Task: estimate the PET-OMAD-S (machine-learned potential) result for Sn₃Ge₃STe₅ (Cm).
Answer: VRH shear modulus G 19.41 GPa, Young's modulus (Voigt–Reuss–Hill average) 49.24 GPa, Hill-averaged Poisson ratio 0.269, polycrystalline longitudinal elastic wave velocity vl 3.129 km s⁻¹, speed of sound (shear waves, polycrystal) 1.760 km s⁻¹ and θD^el 193.2 K